Within DFT-PBE, a two-dimensional (2D) nanosheet of InGa5Te5Se (remark: doubtful) is found to have an ionisation energy of 5.3 eV. A two-dimensional (2D) nanosheet of ordered SnS0.5Se0.5 [Pmc21] (layer number N = 1) was studied in DFT-PBE (remark: doubtful: it includes the strain energy of another functional's geometry), where its formation energy per atom equals -0.4 eV/atom. Within DFT-PBE, Ca3CdO4 [P4/mmm] is found to have a calculated lowest direct bandgap of 2.220 eV. Vanadium incorporated on the Ti sublattice (site 2 of 2) in orthorhombic La2Ti2O7 [Cmc21] (on 1 of 8 sublattice sites) was studied in AM05 (remark: doubtful: it includes the strain energy of another functional's geometry), where its substitution energy equals 2.3 eV.